Calculated properties

W (Im-3m), ordered alloy with Pb on 1 of 16 W sites, neutral W15Pb cell of symmetry Pm-3m, in tension along [100], other stresses relaxed by r2SCAN meta-GGA => strain energy (at 15% tensile strain) 232.4 meV/atom, strain energy (at 17.5% tensile strain) 284.4 meV/atom, strain energy (at 18.8% tensile strain) 310.2 meV/atom, strain energy (at 20% tensile strain) 334.8 meV/atom
Pt adatom on a freestanding 1T-phase HfSe2 monolayer by dielectric-dependent range-separated hybrid r2SCAN (remark: depends on the cell's size; a charge is only barely stable; such values missed their lab check) => transition level above valence band (+2/+1) 0.04 eV, transition level below conduction band (+2/+1) 2.02 eV, transition level relative to the vacuum level (+2/+1) -6.46 eV, transition level above valence band (-1/-2) 2.03 eV, transition level below conduction band (-1/-2) 0.02 eV, transition level relative to the vacuum level (-1/-2) -4.46 eV
reaction Al(CH3CH(CH2)CH3)3* → Al(CH3CH(CH2)CH3)2* + CH3CH(CH2)CH3* on Al-terminated RuAl(100) precovered with 6.2 CO per nm², cell cross-section 1.61 nm^2 by RPBE//rev-vdW-DF2 (remark: the barrier may be far too high, as the path may not begin at the reactant's lowest pose; the layer rearranges into a higher form than its reference, and a lower one may exist; the clean surface was searched harder than the layer; only an estimate, as no saddle converged; it binds differently on the clean surface) => energy of the transition state less that on the clean surface, both relative to the gas 2.28 eV
cobalt at the coincidence-lattice interface of iridium (111) with the (0001) face of β-phase Si3N4, solute coverage 1 atom per 1.60 nm², 25:3 coincidence cell, 30° rotation, Si3N4 strained 3.2% and 3.2% by r2SCAN meta-GGA (remark: this method missed its lab check; an idealized interface, with no sites tried inside the Si3N4; the fracture surfaces are metastable; includes a transfer of charge that parted faces wouldn't have) => Rice-Wang change in the work of separation per solute atom (negative if embrittling) (solute on the Si3N4 fracture surface) 0.88 eV, change in the work of separation per area (solute on the Si3N4 fracture surface) 0.09 J/m²
pristine GaAs (110) facet, B atom (bonded to 3 Cl, and to As of the surface) of intact adsorbed BCl3, coverage = 0.74/nm2 by r2SCAN on r2SCAN+rVV10 geometries => Bader charge of B (ground state) 1.59 e, Bader charge of B (with the core hole, counting its charge) 0.25 e, adsorbate's gain of Bader electrons with the core hole (which overstates the charge transfer) 0.78
OH-terminated α-cristobalite SiO2(101) with 4.9 single Si-OH groups per nm², band of the O-H stretch of hydrogen-bonded OH bonded to Si (the higher in wavenumber of 2 such; one mode per cell) at the reacting site before the step O-Mo(NMe2)3* → O-MoH(NMe2)2* + MeN=CH2 (earlier: Mo(NMe2)4 binds at O-H and loses NMe2 as HNMe2), supercell cross-section 1.6 nm² by rev-vdW-DF2 (remark: such values missed their lab check in r2SCAN+rVV10) => harmonic wavenumber 3358 cm-1
zinc-blende silicon carbide, lithium incorporated on the carbon sublattice, 1 × 10²⁰ defects per cm³ in the +1 charge state, 2 unpaired spins each, lithium displaced to an interstitial-like position next to its vacated site, excluding scattering by free carriers by PBEsol (partly with r2SCAN force constants) + T-matrix and Boltzmann transport (remark: the same calculation in r2SCAN missed its lab check on dopants that give free carriers; the defect's scattering is probably a little low; leaves out scattering by the defect's spin or reorientation; from a small supercell, whose images affect the defect strongly; rough, as an atom is too loosely held to be harmonic; sensitive to a small gap between the defect's levels) => mean phonon-defect scattering rate (2 THz) 28 ns⁻¹, mean phonon-defect scattering rate (3 THz) 62 ns⁻¹, mean phonon-defect scattering rate (4 THz) 290 ns⁻¹, mean phonon-defect scattering rate (6 THz) 170 ns⁻¹, mean phonon-defect scattering rate (8 THz) 160 ns⁻¹, mean phonon-defect scattering rate (12 THz) 160 ns⁻¹
transition state of the gas-phase oxygen transfer Rh(Me-amd)(CO)2 + N2O → RhO(Me-amd)(CO)2 + N2, singlet path; Me-amd: N,N'-dimethylacetamidinate by ωB97X-D3(BJ) => magnitude of the imaginary frequency 720 cm-1, Rh-N distance (additional bond between the two reactants) 3.83 Å, Rh-N Mayer bond order (additional bond between the two reactants) 0.12, total Hirshfeld charge on the first reactant's atoms 0.23 e
pristine Ti(0001), C atom (in C4MoO4; bonded to O and Mo) of reacted Mo(CO)6 (split into C4MoO4 (on Ti), C (on Ti), O (on Ti) and CO (on Ti)), coverage = 0.84/nm2 by PBEsol ΔSCF on r2SCAN+rVV10 geometries (remark: its lab check passed, but had no case like this; other products may be lower) => core-level C 1s binding energy (from the Fermi level, calibrated to one measured line) 285.49 eV
amorphous Ga-Zn-O with Ga:Zn = 5:1, Ga atom (with a share of the trapped electrons; neighbours O at 1.80, 1.90 and 1.96 Å; nearest metal Ga at 2.35 Å; 1.77 Å from the defect) at an O vacancy holding one H (charge -1; as H on metal; the missing O was bonded to 3 Ga; nearest metals Ga at 1.8 Å, Ga at 1.8 Å, Ga at 1.9 Å, Zn at 3.6 Å and Ga at 3.6 Å) by HSE06 on r2SCAN geometries (remark: such values missed their lab check; a learned potential made the glass; metals trap two of the electrons) => quadrupole coupling C_Q of ⁷¹Ga -28.7 MHz, field-gradient asymmetry η 0.59
hafnia (#29), nitrogen incorporated on the oxygen sublattice complexed with scandium incorporated on the hafnium sublattice, charge +3, spin 1/2, on the O site with 3 Hf at a mean 2.10 Å, about C1 symmetry, nucleus: Hf with 6 O at 2.04 to 2.23 Å and 1 N at 2.30 Å, 2.3 Å from the atom with the most spin by HSE06 hybrid DFT (remark: the electron may be partly the host's own; the isotropic part lacks core polarization) => principal ¹⁷⁷Hf hyperfine value (smallest in size) -6.59 MHz, principal ¹⁷⁷Hf hyperfine value (middle in size) -8.70 MHz, principal ¹⁷⁷Hf hyperfine value (largest in size) -9.60 MHz
amorphous Ga-Zn-O with Ga:Zn = 1:1, O atom (bonded to 1 Ga and 3 Zn; 2.84 Å from the defect) at interstitial H (charge -1; as a hydroxyl; nearest metals Zn at 2.4 Å, Zn at 2.5 Å, Ga at 2.6 Å, Ga at 2.7 Å and Zn at 2.7 Å) by r2SCAN meta-GGA (remark: not checked against measurements; a learned potential made the glass; metals trap two of the electrons; includes a lasting rearrangement of the glass; without the cell's charged background, about 0.2 eV higher per unit of positive charge; with the core hole its sign may differ) => initial-state O 1s binding-energy shift (relative to its element's mean in the defect-free film) -0.34 eV, initial-state O 1s binding-energy shift (relative to the same atom without the defect) 0.03 eV
amorphous In-Ga-O with In:Ga = 1:1, H atom (neighbours Ga at 1.60 Å (which has 3 O); nearest O at 2.67 and 2.68 Å) at an O vacancy holding one H (charge 0; as H on metal; the missing O was bonded to 1 In and 2 Ga; nearest metals Ga at 2.0 Å, Ga at 2.3 Å, In at 2.4 Å, In at 2.7 Å and In at 3.5 Å) by r2SCAN meta-GGA (remark: not checked against measurements; a learned potential made the glass; this form is never the stable one in HSE06) => isotropic ¹H hyperfine coupling 54.6 MHz, principal ¹H hyperfine value (smallest in size) 50.0 MHz, principal ¹H hyperfine value (middle in size) 51.4 MHz, principal ¹H hyperfine value (largest in size) 62.3 MHz
complex of one nitrogen vacancy and 2 hydrogen atoms near the interface of SiO2 on the polar surfaces of GaN, SiO2/GaN interface 1, gallium-polar (0001) orientation of the GaN, 1.3 Å into the GaN by r2SCAN meta-GGA (remark: one site in one model; the defect moves or rebonds away from this site; includes a wider rearrangement of the stack; an unsure charge correction; its depth differs with its charge; not checked against measurements) => binding energy (positive if bound) relative to 2 free H atoms (Fermi level at mid-gap of GaN) 4.83 eV
periclase (magnesia), titanium incorporated on the magnesium sublattice complexed with a magnesium monovacancy, charge -1, spin 1/2, about Cs symmetry, nucleus: O with 1 Ti at 1.95 Å and 4 Mg at 2.01 to 2.15 Å, 1.95 Å from the atom with the most spin by DD-PBE0 on HSE06 geometries => isotropic ¹⁷O hyperfine coupling a 3.50 MHz, axial ¹⁷O hyperfine coupling b (A∥ = a + 2b) -0.90 MHz, quadrupole coupling eQVzz/h of ¹⁷O 1.44 MHz, net spin on the atom (in its Voronoi cell) -0.002 electrons
gas-phase dissociative electron attachment e⁻ + Ti(SiMe3)(OMe)3 → Ti(OMe)3 + SiMe3⁻ by PBE0-D3(BJ)//ωB97X-D3(BJ) (remark: not checked against measurements) => thermochemical threshold energy at 0 K 1.23 eV